Computed values

NiPtAg2Ru4 (P4/mmm, tetragonal), on the lattice of NiPtAg2Cu4; vdW-DF; N(E) within ~0.4 eV of EF: 1.284 states/eV per atom
Fe3O4 (F-43m, cubic); GGA-PBEsol; N(E) within ~0.4 eV of EF: 0.773 states/eV per atom; spin polarization around the Fermi energy: -31.82 %; max. atomic spin moment ms: 3.415 Bohr magnetons; vs lab value: Fe3O4 (Fd-3m): ordered moment 3.82 μB (single crystal, for Fe, 298 K, A (tetrahedral) site, 1.2% Ti, room temperature uncertain)